First-principles data

| Formula | Space group | Case | Functional | Remark | Surface energy γ [J/m^2] | experimental value |
|---|---|---|---|---|---|---|
| Ti₃MoAl₂(10-10) surface | P-3m1 | d_slab = 7.7 Å | MACE-MPA-0 (machine-learned potential) | - | 2.0 | - |
| TiV₃(110) surface | Cmcm | d_slab = 9.9 Å | LDA | doubtful: it includes the strain energy of another functional's geometry | 2.5 | - |
| MnNi₅(010) surface | Cmmm | d_slab = 10.5 Å | SevenNet-l3i5 (machine-learned potential) | - | 2.0 | - |
| Ta₃W₂Mo(11-20) surface | P3m1 | d_slab = 4.6 Å | EAM (force field) | - | 2.2 | - |
| Zr2ZnIn | Pmmm | (110) surface, 7.4 Å film | PBEsol | - | 1.6 | - |
| MoIr₃Al₂(110) surface | P4/mmm | d_slab = 6.1 Å | MACE-MPA-0 (machine-learned potential) | - | 2.5 | - |
| MgMnF4 | C2/c | (001) surface, 7.3 Å film | HISS | doubtful: it includes the strain energy of another functional's geometry | 0.6 | - |
| TlNbOF₄(100) surface | C2 | d_slab = 4.6 Å | PBEsol | - | 0.1 | - |
| Y₂PdGe(010) surface | Amm2 | d_slab = 3.9 Å | r2SCAN | - | 1.3 | - |
| Ti4TaAl5 | P4/mmm | (110) surface, 7.9 Å film | HSE06 | doubtful: it includes the strain energy of another functional's geometry | 1.9 | - |
| ZrNiGe | Pnma | (001) surface, 7.3 Å film | r2SCAN | - | 2.4 | - |
| Ra2ZrO4 | I4/mmm | (100) surface, 10.5 Å film | HSE06 | - | 0.9 | - |
| ScCuSnSe₂Te(110) surface | Cmcm | d_slab = 11.3 Å | r2SCAN+SOC | doubtful: it includes the strain energy of another functional's geometry | 0.3 | - |
| Zr4GeC2S | P-6m2 | (11-20) surface, 5.0 Å film | PET-OMAD-S (machine-learned potential) | - | 2.3 | - |
| cobalt digermanide (CoGe₂) | I4/mcm | (101)-oriented surface, d_slab = 9.4 Å | BLYP | doubtful: it includes the strain energy of another functional's geometry | 0.3 | - |
| Sc₃Se(001) surface | Cmcm | d_slab = 4.2 Å | PBEsol | - | 1.6 | - |
| Tl₂MnSnCl₆(11-20) surface | R-3 | d_slab = 3.7 Å | r2SCAN | not the ground state | 0.3 | - |
| Zn₅S₂SeTe₂(100) surface | I-4m2 | d_slab = 4.0 Å | HISS | doubtful: it includes the strain energy of another functional's geometry | 0.3 | - |
| Sc2Ni2Si | Immm | (100) surface, 3.9 Å film | HSE06 | doubtful: it includes the strain energy of another functional's geometry | 1.9 | - |
| Co₂AlSi(110) surface | Fm-3m | d_slab = 7.9 Å | HSE06 | doubtful: it includes the strain energy of another functional's geometry | 2.1 | - |
| Sc₄RhPd₂Ga(10-10) surface | R-3m | d_slab = 6.7 Å | HSE06 | doubtful: it includes the strain energy of another functional's geometry | 1.5 | - |
| hexagonal LaH₃O₃(0001) surface | - | d_slab = 5.7 Å | r2SCAN | - | 0.7 | - |
| In₂Al₂P₃As(11-20) surface | P3m1 | d_slab = 8.1 Å | CHGNet 0.3.0 (machine-learned potential) | - | 0.3 | - |
| α-cristobalite SiO2 | P41212 | (001) surface, 8.8 Å film | r2SCAN | - | 2.2 | SiO2 (phase not stated): mean surface energy = 0.287 J/m² (surface free energy in vacuo) |
| Ca₃Zn₂Ge₄(010) surface | C2/m | d_slab = 4.2 Å | PBEsol | - | 1.0 | - |
| CaHf₂Ir₂(100) surface | I4/mmm | d_slab = 8.8 Å | r2SCAN | - | 1.7 | - |
| HfPdCuGa(110) surface | F-43m | d_slab = 8.8 Å | r2SCAN+SOC | - | 1.7 | - |
| ZrRu₂Si₂(100) surface | I4/mmm | d_slab = 8.1 Å | vdW-DF2 | doubtful: it includes the strain energy of another functional's geometry | 1.8 | - |
| Ca₆AuAg(100) surface | I4/mmm | d_slab = 13.0 Å | PET-OMAD-S (machine-learned potential) | - | 0.5 | - |
| WPtCu(100) surface | P4/nmm | d_slab = 6.9 Å | LDA | doubtful: it includes the strain energy of another functional's geometry | 2.9 | - |
| Y₂RuNi(110) surface | P4/mmm | d_slab = 7.1 Å | r2SCAN | doubtful: it includes the strain energy of another functional's geometry | 1.6 | - |
| EuH2 | Pnma | (001) surface, 6.9 Å film | BEEF-vdW | doubtful: it includes the strain energy of another functional's geometry | 0.7 | - |